Relaxed structures from a DFT study of these cases:
- atomic B on the Al-terminated θ-CuAl2(001) surface; 1.4 B atoms/nm²
- subsurface interstitial B under the Al-terminated θ-CuAl2(001) surface; 1.4 B atoms/nm²
- inward diffusion of B at the Al-terminated θ-CuAl2(001) surface; 1.4 B atoms/nm²
- outward diffusion of B at the Al-terminated θ-CuAl2(001) surface; 1.4 B atoms/nm²
- the transition state for diffusion of B into the Al-terminated θ-CuAl2(001) surface; 1.4 B atoms/nm²

They can include metastable forms, forms that only their symmetry keeps from distorting, and reference structures, such as a clean host or a free molecule. Many lattices were held, and may come from another functional. Learned potentials proposed many of the starting structures, and made any amorphous part.

A slab (48 Al, 1 B and 20 Cu atoms), relaxed in rev-vdW-DF2 with the first 24 atoms held:
69
Lattice="8.5418 0 0 0 8.5418 0 0 0 25.7" pbc="T T F"
Al 2.135 0.783 5.5
Al 5.054 2.135 5.5
Al 7.758 2.135 5.5
Al 2.135 3.488 5.5
Al 6.406 5.054 5.5
Al 0.783 6.406 5.5
Al 3.488 6.406 5.5
Al 6.406 7.758 5.5
Cu 0 0 6.717
Cu 4.271 0 6.717
Cu 0 4.271 6.717
Cu 4.271 4.271 6.717
Al 6.406 0.783 7.934
Al 0.783 2.135 7.934
Al 3.488 2.135 7.934
Al 6.406 3.488 7.934
Al 2.135 5.054 7.934
Al 5.054 6.406 7.934
Al 7.758 6.406 7.934
Al 2.135 7.758 7.934
Cu 0 0 9.15
Cu 4.271 0 9.15
Cu 0 4.271 9.15
Cu 4.271 4.271 9.15
Al 2.098 0.751 10.331
Al 7.739 2.138 10.309
Al 2.097 3.524 10.333
Al 6.379 5.055 10.347
Al 3.455 6.405 10.337
Al 6.38 7.761 10.35
Al 5.055 2.136 10.421
Al 0.739 6.409 10.406
Cu 4.198 4.275 11.582
Cu 8.495 4.285 11.585
Cu 4.196 8.535 11.579
Cu 8.496 8.537 11.586
Al 2.933 2.136 12.633
Al 6.43 0.601 12.777
Al 6.434 3.69 12.782
Al 2.055 5.06 12.811
Al 4.997 6.411 12.787
Al 7.723 6.413 12.814
Al 2.053 7.763 12.813
Al 0.414 2.143 12.886
B 4.983 2.149 13.023
Cu 4.191 0.093 13.994
Cu 4.19 4.199 13.997
Cu 8.447 4.307 14.105
Cu 8.444 8.524 14.104
Al 3.431 6.418 15.184
Al 2.034 0.786 15.25
Al 5.048 2.146 15.296
Al 2.035 3.502 15.251
Al 6.316 5.072 15.263
Al 0.714 6.417 15.297
Al 6.316 7.766 15.265
Al 7.756 2.145 15.385
Cu 4.21 0.036 16.499
Cu 4.21 4.258 16.499
Cu 8.496 4.305 16.647
Cu 8.495 8.528 16.649
Al 6.334 0.823 17.548
Al 3.412 2.147 17.5
Al 6.333 3.474 17.549
Al 2.127 5.102 17.518
Al 4.885 6.418 17.526
Al 7.526 6.415 17.527
Al 2.127 7.731 17.519
Al 0.782 2.146 17.609
